PdBr3 (C2/m) by HSE06+D3(BJ) -> N(E) within ~0.2 eV of E$_F$ 0.644 states/eV per atom
trigonal Al$_3$InAs$_3$Sb (P3m1, no. 156), (11-20) surface plane, 8.3-Å-thick slab by GGA-PBEsol -> VBM depth below vacuum 5.16 eV
RhCo4Al5 (P4/mmm), Cu substituting for Rh, 1 in 4 by r²SCAN -> substitutional energy 1.91 eV
orthorhombic C2A (Ima2, no. 46), Al-site Be ($\mathrm{Be_{Al}}$) (4-fold site), 1 in every 8 substituted by HSE -> computed largest gap near E$_F$ 5.409 eV, computed ε(lowest unoccupied) − ε(highest occupied) 0.000 eV
tetragonal Ni$_3$Rh$_4$Ge (I4/mmm, no. 139) by GGA-PBEsol -> N(E) within ~0.2 eV of E$_F$ 1.367 states/eV per atom, spin polarization near E$_F$ -4.78 %, Hill-averaged shear modulus G$_H$ 88.78 GPa, Hill Young's modulus E$_H$ 237.5 GPa, elastic stiffness constant C$_{11}$ 342.5 GPa, elastic stiffness constant C$_{12}$ 156.8 GPa
orthorhombic ZnAu$_4$Ge (Fddd, no. 70), (010) surface plane, 6.7-Å-thick slab by HSE (remark: doubtful: it includes the strain energy of another functional's geometry) -> E$_{surf}$ 0.78 J/m²
MgZn2WN4 (I-42m), (100) surface, 4.7 Å film by PET-OMat-S (machine-learned potential) -> E$_{surf}$ 1.94 J/m²
rhombohedral InAu$_5$ (R32, no. 155), In-site Al ($\mathrm{Al_{In}}$), 1 in every 4 substituted by HSE (remark: doubtful) -> N(E) within ~0.4 eV of E$_F$ 0.249 states/eV per atom
InSnBi, (100) film, about 9 Å thick, with Tl for the outermost In by r²SCAN -> N(E) within ~0.2 eV of E$_F$ 0.516 states/eV per atom
tetragonal Ni$_8$Sb (I4/mmm, no. 139), neutral Ni vacancy ($\mathrm{V_{Ni}}$) (next to 10 Ni and 2 Sb), 27-atom cell, Ni-rich growth conditions by r²SCAN -> E$_f$ 0.82 eV
orthorhombic GaVTa (Imma, no. 74) by GGA-PBEsol -> mean atomic volume 14.8 Å³/atom
tetragonal SnRu$_2$U$_2$ (P4/mbm, no. 127), Sn-site Zn ($\mathrm{Zn_{Sn}}$), 1 in every 6 substituted by r²SCAN -> unit-cell edge length a 7.494 Å, unit-cell edge length c 3.467 Å, mean dopant-site bond length (CN = 4) 2.860 Å, relative change in volume per atom -0.858 %